Computed values

Within CHGNet 0.3.0+D3(BJ) (machine-learned potential), zinc-blende CdTe (space group F-43m) (+2% biaxial strain in the (111) plane, other dimensions held) is found to have an energy relative to the unstrained cell of 5.893 meV/atom and a mean in-plane stress, positive in tension of 1.373 GPa. AlPdTe₄ (space group C2/m) (-0.8% isotropic strain within the (001) plane) was studied in PET-OMAD-S (machine-learned potential) (remark: without LO-TO splitting), where its highest zone-center phonon frequency equals 261 cm-1. Within r2SCAN, AlCdSbS (space group R3m) is found to have a formation energy of -0.58 eV/atom. TbSH (space group P4/nmm) was studied in PBEsol+U, where its volume equals 15.0 Å³/atom. Within MACE-MPA-0+D3(BJ) (machine-learned potential), Ag₄Y₃LaTe₈ (space group P1) is found to have a shear modulus (Hill average) of 21.70 GPa, a Young's modulus (Hill average) of 55.90 GPa, a highest zone-centre vibration of the computed cell of 179.6 cm⁻¹, an energy of mixing from YAgTe2 and LaAgTe2 in the P212121 structure of 3.193 meV/atom, a Poisson's ratio (Hill average) of 0.288 and a longitudinal speed of sound in a polycrystal of 3.317 km/s. SnZnP₂ (space group P4̄m2) (-2% isotropic strain within the (001) plane) was studied in PBEsol on HSE06 bands+SOC, where its electron mobility at 300 K (mean over directions) equals 1259 cm²/(V s), its electron mobility at 300 K (in the strained plane, on average) equals 1186 cm²/(V s), its electron mobility at 300 K (normal to the strained plane) equals 1405 cm²/(V s), its hole mobility at 300 K (mean over directions) equals 342.9 cm²/(V s), its hole mobility at 300 K (in the strained plane, on average) equals 342.5 cm²/(V s) and its hole mobility at 300 K (normal to the strained plane) equals 343.5 cm²/(V s). Experimentally, SnZnP2 (phase not stated) has a hole mobility of 55 cm²/(V s) (5e+16 carriers per cm³, p-type). Within PET-OMat-S (machine-learned potential), Zn₃VNb₂Ti₆ (space group Cmmm) (+1.2% isotropic strain within the (001) plane) is found to have a volume of 16.4 Å³/atom. Within HSE06, SiC2O4 (space group C2/c) is found to have a calculated band gap of 2.77 eV. Within LDA, AgCaAsO₄ (space group Cmcm) (remark: doubtful: it includes the strain energy of another functional's geometry) is found to have a formation energy of -1.93 eV/atom. Within r2SCAN, Pb2TiHfO6 (space group P4mm) is found to have a calculated band gap of 2.04 eV. La₄C₄SO₃ (space group Cm) was studied in r2SCAN (remark: doubtful), where its hole mass (harmonic mean over directions) equals 1.626 m_e. Within PBEsol, MgNiO2 (space group Pmmm) (-1.5% uniaxial strain along [001]) is found to have a highest zone-centre vibration of the computed cell of 558.5 cm⁻¹, a largest spin moment on one atom of 1.280 μB, an energy relative to the unstrained cell of 2.105 meV/atom and a uniaxial stress, positive in tension of -5.127 GPa. Within MS-PBEl, C15 Co₂Ti (space group Fd3̄m) (+2% isotropic strain within the (110) plane) is found to have a density of states within about 0.2 eV of the Fermi level of 1.397 states/eV per atom, an energy relative to the unstrained cell of 11.71 meV/atom and a mean in-plane stress, positive in tension of 7.694 GPa. Re3Ru5 (space group P-6m2) was studied in MS2, where its calculated band gap equals 0.00 eV. 2H-NiBaO₃ (-0.75% isotropic strain within the (101̄0) plane) was studied in HSE12s, where its calculated band gap equals 3.51 eV. Sn₂Ca₃SrO₈ (space group Pm) was studied in r2SCAN+D3(BJ)-ATM, where its formation energy equals -2.75 eV/atom.